Q: What does M06-SX give for ZrHfSi4C6 in Cm (biaxial ε∥ = +2%, (001) plane)?
A: The calculated direct band gap is 1.372 eV.

Task: estimate the DFT-r2SCAN result for CdHgSTe in R3m.
Answer: calculated band gap Eg 0.00 eV

Q: What does DFT (LDA) give for In3Pt2 in P-3m1?
A: The formation energy is -0.50 eV/atom.

Q: What does TPSS give for Pb2SeS in P4/mmm?
A: The formation energy is -0.58 eV/atom.

Task: estimate the DFT-r2SCAN result for Cu4Al4Se7S in Imm2.
Answer: average electron effective mass 0.18 m_0

Task: estimate the DFT (LDA) result for KRbBrI in P4/mmm (biaxial ε∥ = -1.6%, (110) plane).
Answer: calculated band gap Eg 3.80 eV

Q: What does r2SCAN+D4 give for C7H8S in P21 (+3.6% biaxial strain in the (010) plane, other dimensions held)?
A: The calculated direct band gap is 3.888 eV.

Task: estimate the DFT-r2SCAN result for NaAgTa2N4 in C2 (C2 order).
Answer: formation energy -0.85 eV/atom